First-principles data

[B2GP-PLYP-D3(BJ)//ωB97X-D3(BJ)] the gas-phase dissociative electron attachment e⁻ + ZnMe(Me-amd) → ZnMe + Me-amd⁻, Me-amd: N,N'-dimethylacetamidinato (remark: not checked against measurements): thermodynamic energy threshold E_thr at 0 K = 2.00 eV
[PBE0-D3(BJ)//ωB97X-D3(BJ)] gas-phase dissociative ionization e⁻ + GeH2Et → GeH2⁺ (as loosely held pieces) + C2H5 + 2 e⁻ (remark: not checked against measurements): thermodynamic energy threshold E_thr at 0 K = 10.85 eV
[PBE0-D3(BJ)//ωB97X-D3(BJ)] gas-phase dissociative electron attachment e⁻ + Mg(allyl)2 → Mg(allyl)⁻ + allyl (remark: not checked against measurements): thermodynamic energy threshold E_thr at 0 K = 1.09 eV
[ωB97M-V//ωB97X-D3(BJ)] gas-phase ion-pair formation e⁻ + Rh(MeCp)(CO)2 → Rh(CO)2⁺ + MeCp⁻ + e⁻ (remark: not checked against measurements; a ground state's spin is unsure): thermodynamic energy threshold E_thr at 0 K = 9.75 eV
[PBE0-D3(BJ)//ωB97X-D3(BJ)] gas-phase negative ion formation via e⁻ + PtBr2(CO) → PtBr(CO)⁻ + Br (remark: not checked against measurements): thermodynamic energy threshold E_thr at 0 K = -1.29 eV
[r2SCAN-D4//ωB97X-D3(BJ)] dissociative electron ionisation of an isolated IrO2I molecule giving neutral IrOI, O⁺ and 2 outgoing electrons (remark: not checked against measurements; includes a large, rough spin-orbit shift; a ground state's spin is unsure): thermodynamic energy threshold E_thr at 0 K = 19.22 eV
[B2GP-PLYP-D3(BJ)//ωB97X-D3(BJ)] gas-phase dissociative ionization e⁻ + GaH3(NHMe2) → GaH3⁺ (as loosely held pieces) + HNMe2 + 2 e⁻ (remark: not checked against measurements): thermodynamic energy threshold E_thr at 0 K = 11.22 eV
[r2SCAN-D4//ωB97X-D3(BJ)] OAc⁻ + SiCl3 fragmentation channel in DEA to gaseous SiCl3(OAc) (remark: not checked against measurements): thermodynamic energy threshold E_thr at 0 K = 1.60 eV
[PBE0-D3(BJ)//ωB97X-D3(BJ)] dissociative electron attachment to gas-phase MoOF2 yielding F⁻ and MoOF (remark: not checked against measurements): thermodynamic energy threshold E_thr at 0 K = 2.22 eV
[B2GP-PLYP-D3(BJ)//ωB97X-D3(BJ)] gas-phase negative ion formation via e⁻ + RuOF4 → RuOF3⁻ + F (remark: not checked against measurements; a ground state's spin is unsure): thermodynamic energy threshold E_thr at 0 K = -0.27 eV
[CCSD(T)//ωB97X-D3(BJ)] the gas-phase dissociative ionization e⁻ + SiFCl2 → SiCl2 + F⁺ + 2 e⁻ (remark: not checked against measurements): thermodynamic energy threshold E_thr at 0 K = 21.95 eV
[PBE0-D3(BJ)//ωB97X-D3(BJ)] the gas-phase dissociative ionization e⁻ + CH2FCH=CH2 → C2H3⁺ + CH2F + 2 e⁻, parent molecule: 3-fluoropropene: thermodynamic energy threshold E_thr at 0 K = 12.92 eV
[B2GP-PLYP-D3(BJ)//ωB97X-D3(BJ)] gas-phase dissociative electron attachment e⁻ + ZnMeI → ZnI + CH3⁻ (remark: not checked against measurements): thermodynamic energy threshold E_thr at 0 K = 3.03 eV
[r2SCAN-D4//ωB97X-D3(BJ)] gas-phase negative ion formation via e⁻ + IrOCl4 → IrCl4⁻ + O (remark: not checked against measurements): thermodynamic energy threshold E_thr at 0 K = -0.84 eV
[ωB97M-V//ωB97X-D3(BJ)] gas-phase ion-pair formation e⁻ + SiMe3F → SiMe2F⁺ + CH3⁻ + e⁻ (remark: not checked against measurements): thermodynamic energy threshold E_thr at 0 K = 10.67 eV
[PBE0-D3(BJ)//ωB97X-D3(BJ)] gas-phase ion-pair formation e⁻ + InMe2(dmp) → InMe(dmp)⁺ + CH3⁻ + e⁻, dmp: 3-dimethylaminopropyl (remark: not checked against measurements): thermodynamic energy threshold E_thr at 0 K = 7.65 eV